Simulation summary

interstitial F at the metastable form of the coincidence interface of C54 TiSi2(001) with N-terminated TiN(111) (most stable interstitial site, one solute atom per 1.38 nm², matched at 7:19 surface cells, rotated by 4.2°, TiN strained by -3.1% and -3.6%, with a the shortest axis and c the longest) was studied in r²SCAN (remark: not checked against measurements; an idealized interface, with no sites tried inside the TiN; the clean interface may be only metastable), where its segregation energy from an interstitial site in bulk TiSi2 (negative if bound) equals -3.04 eV.